Simulation summary

We ran PET-OMat-S (machine-learned potential) on MgCdIn4Se8 [R3m] (remark: without LO-TO splitting) and found that its highest zone-center phonon frequency is 251 cm-1.
When ScInSi2O7 [Imma] is calculated with HSE06+BSE, the binding energy of the lowest direct exciton is 0.571 eV and the refractive index at 589 nm with excitons is 2.045.
We ran rVV10 on C$_2$H$_{12}$Tl$_2$N$_2$ [P2$_1$/c] (remark: doubtful) and found that its mean electron effective mass is 1.10 m_e.
We ran PET-OMat-S (machine-learned potential) on Heusler VFe$_2$Al ((001) biaxial strain, ε = +1%) and found that its energy relative to the unstrained cell is 3.097 meV/atom and its mean in-plane stress, positive in tension is 4.255 GPa.
We ran r2SCAN on Al$_4$CO$_4$ [Cmc2$_1$] ([100] axis strained uniaxially by +1%) and found that its median energy of the optical transitions is 9.741 eV, its energy relative to the unstrained cell is 0.862 meV/atom and its uniaxial stress, positive in tension is 2.307 GPa.
When cubic CaCrO$_3$ is calculated with SCAN+rVV10 (remark: not the ground state), the density of states within about 0.2 eV of the Fermi level is 0.754 states/eV per atom, the spin polarisation near the Fermi level is 100 % and the largest spin moment on one atom is 1.935 μB. In the lab, CaCrO3 (orthorhombic perovskite, Pnma) shows an ordered moment of 1.09 μB (for Cr).
We ran PBEsol on Ba2HfO4 [I4/mmm] (-1% biaxial strain in the (110) plane) and found that its volume is 16.1 Å³/atom.
When Co$_2$P (cobalt phosphide) [Fm-3m] is calculated with r2SCAN, the formation energy is -0.48 eV/atom. In experiments on Co2P (Pnma), the formation enthalpy is -196 kJ/mol (298 K).
When Ta$_4$Ir$_5$Bi$_5$ intermetallic [I-4] is calculated with PBEsol, the hole mass (harmonic mean over directions) is 0.664 m_e.
When KNa$_4$I$_5$ (potassium sodium iodide) [Immm] is calculated with AM05, the mean electron effective mass is 0.29 m_e.
When Pd$_3$Ag$_2$Sb (palladium silver antimonide) [Cmmm] is calculated with PET-OMat-S (machine-learned potential), the bulk modulus is 116 GPa.
We ran PBEsol+DMFT on Co$_3$Mn intermetallic [P-6m2] and found that its largest lasting moment of a d shell in the paramagnet is 0.556 μB, its largest instantaneous moment of a d shell is 2.112 μB and its mass enhancement of the quasiparticles is 1.736.
When In$_3$Al$_2$N$_2$P$_3$ [R3m] is calculated with PET-MAD-S 1.6 (machine-learned potential), the lowest optical phonon at the zone centre (negative if imaginary) is 42.52 cm⁻¹.
When Pb6S5Se [C2/m] is calculated with PBEsol, the formation energy is -0.55 eV/atom.
We ran evGW0@r2SCAN on C7H3F2P [P21/m] and found that its calculated smallest direct gap is 5.227 eV.
When IrNiCuAl [Pmmm] is calculated with LDA, the calculated band gap is 0.00 eV.